Computed values

Formula  Space group  Case  Method  Remark  Result
gaseous La(nPr)3  -  -  PBE0-D3(BJ)  -  dipole moment μ 1.51 D; HOMO eigenvalue -5.48 eV; computed E_gap (HOMO-LUMO) 4.70 eV; zero-point vibrational energy (ZPVE) 714.2 kJ/mol; S°_298 530 J/(mol K); harmonic vibrational frequency of the most intense IR band 2620 1/cm
the aqueous cleavage of the In-N bond of In(OH)2(H2O)-NHIn(OH)2(H2O) (a cluster model of InN) by H2O2 (keeping its O-O bond)  -  3 further explicit waters, etchant at 1 mol/L, a path on which the metal first binds the new group  ωB97M-V/C-PCM//B3LYP-D4  this method missed its lab check; the change with temperature is unreliable; the metal has fewer neighbors than in many solids, so may react far more easily than its film; the metal may hold too few waters; ωB97M-V's barriers on metals are below measured ones; forms with a further bridge, which can be much lower, were left out  decadic logarithm of the Eyring–Polanyi rate per bond in s⁻¹ at 80 °C with etchant at 1 mol dm⁻³ 1.5
SiO2/Si(001) stack  -  O vacancy (charge 0; 3.1 Å into the amorphous SiO2 from the interface; nearest its centre are Si at 1.4 Å, Si at 1.4 Å and O at 2.3 Å) in a stack  PBEsol on HSE06 geometries  atoms' shifts narrowly missed their lab check; one small model of the interface  average initial-state Si 2p BE shift due to the defect for 2 atoms 1.4 Å from its center -0.15 eV; defect-induced O 1s core-level binding-energy shift without final-state effects, for an individual atom 2.3 Å from the defect centre 0.09 eV; defect-induced O 1s core-level binding-energy shift without final-state effects, for an individual atom 2.4 Å from the defect centre 0.09 eV; defect-induced O 1s core-level binding-energy shift without final-state effects, for an individual atom 2.5 Å from the defect centre 0.05 eV; defect-induced ΔEB(O 1s) (initial state, one atom 2.6 Å from the defect center, lower of 2 distinct values there) -0.07 eV; initial-state O 1s BE shift due to the defect for the atom with the higher of 2 distinct values 2.6 Å from its center -0.01 eV
second intermediate species formed as NH3 splits the silicon–oxygen bond of Si(OSiH3)(OH)2-OSiH3 (a cluster mimicking SiO2) in aqueous solution  -  3 further explicit waters, etchant at 1 mol/L, associative path; at this point: adduct  ωB97M-V/SMD//B3LYP-D4  -  Wiberg bond order between the central Si and the leaving O 0.57; IAO charge on the central Si atom 1.80 e; IAO atomic charge on the departing O atom -1.03 e; Si–N Wiberg index for the newly created bond 0.43
indium gallium zinc oxide InGaZnO4  No. 10  N substituting for O neighboring a Zn monovacancy (N_O–V_Zn), Ga and Zn ordered in rows, charge -2, spin 1/2, on the O site with 2 Ga and 2 Zn at a mean 2.03 Å, about Cs symmetry, nucleus: Ga with 4 O at 1.89 to 2.05 Å and 1 N at 1.90 Å, 1.9 Å from the atom with the most spin, mean of 2 alike  DD-PBE0 on HSE06 geometries  the isotropic part lacks core polarization  isotropic hf interaction constant a of ⁶⁹Ga -137 MHz; Ga-69 dipolar hyperfine constant A_dip (A∥ = A_iso + 2A_dip) 1.89 MHz
isolated Ca⁰–Fe⁰ atom pair  -  collision treated classically, repulsive wall only, lowest state found, as a function of relative translational energy  scalar-relativistic r2SCAN  not checked against measurements  MTCS at 100 eV 2.93 Å²; MTCS at 300 eV 1.79 Å²; MTCS at 1000 eV 0.977 Å²; MTCS at 3000 eV 0.473 Å²
Ta(NH)Cl4* → Ta(NH)Cl3* + Cl* on the N-terminated ε-TaN(10-11) surface  -  -  harmonic transition-state theory on r2SCAN+rVV10//rev-vdW-DF2  the same calculation in rev-vdW-DF2 missed its lab check on barriers; a bond is so stretched that an adsorbate may be little more than its pieces; the path may not begin at the reactant's pose  log10 of the rate constant of the forward reaction in s⁻¹ at 200 °C 11.7; log10 of the rate constant of the forward reaction in s⁻¹ at 300 °C 11.8; log10 of the rate constant of the forward reaction in s⁻¹ at 400 °C 11.9
rutile-phase TiO2 containing 1 Y and 1 Ta in place of Ti atoms per 8 formula units  -  lowest-energy config. found, stress = 0, SG Cm  DFT-PBEsol  not checked against measurements  wavenumber of the lowest-lying optic mode at the Brillouin-zone centre (24-atom cell, no LO–TO splitting) 24 1/cm; frequency of the hardest optical Γ mode in the 24-atom cell with no LO-TO correction 831 1/cm
hydroxylated α-Al2O3(0001), with 15.3 bridging OH per nm²  -  surface O atom (bonded to 2 Al, and to Al of the adsorbate; accepting an H bond from O; level with the adsorbate-free surface's top heavy atom) beside the adsorbed product of the step O-AlMe2* + H2O → O-AlMe(OH)* + CH4 (earlier: AlMe3 monomer binds at O-H and loses Me as CH4), coverage 0.73 per nm²  r2SCAN ΔSCF on r2SCAN+rVV10 geometries  its lab check passed, but had no case like this; the product may have lower forms  BE(O 1s) relative to E_vac of the surface prior to adsorption (single-line experimental calibration) 533.88 eV; ΔBE(O 1s) vs. the substrate peak -0.36 eV; initial-state part of BE(O 1s) − BE(substrate O 1s) -0.75 eV; final-state (screening) contribution to the O 1s binding energy shift from the substrate line 0.39 eV
substitutional nitrogen impurity (N_O) in amorphous In-Ga-Zn-O of composition In:Ga:Zn = 1:1:4  -  substituting for O that had bonds to Ga (1.84 Å), Zn (1.99 and 2.25 Å) and In (2.18 Å), n-type limit (EF at CBM), ½N2 and ½O2 reservoirs  DFT-HSE06  a learned potential made the glass; not checked against measurements, and a related check on crystals missed; a single hole may be bound too weakly; one site in one model  E^f (q = 0) 4.70 eV
4H-SiC  P63mc  H on C's site, 4H polytype, quasi-cubic (k) C site, charge +1, H relaxed off the site, no free-carrier scattering, 1e20 defects/cm³, averaged over directions  PBEsol (partly with r2SCAN force constants) + T-matrix and Boltzmann transport  the same calculation in r2SCAN missed its lab check on dopants that give free carriers; the defect's scattering is probably a little low; from a small supercell, whose images affect the defect strongly; rough, as an atom is too loosely held to be harmonic  κL (300 K, boundary MFP 20 nm) 22.9 W/mK; κL (300 K, boundary MFP 100 nm) 43.8 W/mK; κL (300 K, boundary MFP 1000 nm) 65.2 W/mK
O vacancy near the interface of a Hf0.5Zr0.5O2 and SiO2 bilayer on Si(001), Hf0.5Zr0.5O2 outermost  -  1.8 Å into the amorphous Hf0.5Zr0.5O2 from interface 3, the second interface of SiO2 with Hf0.5Zr0.5O2, at a site bonded to 1 Hf + 1 Si  DFT-HSE06  one site in one model; this method missed its lab check  A_iso(177Hf) of the atom with the highest spin population, q = +1 1103.5 MHz